Simulation summary

Calculations on a neutral tantalum-on-niobium antisite defect (Ta$_{\mathrm{Nb}}$) (next to 6 N) in trigonal TaNb$_2$CN$_2$ (P3m1, #156) (24-atom supercell) with PBEsol yield a density of states within about 0.4 eV of the Fermi level of 0.382 states/eV per atom.

With PBEsol, we obtain for rhombohedral PbSi$_3$ (R3m, #160) a density of states within about 0.4 eV of the Fermi level of 0.145 states/eV per atom.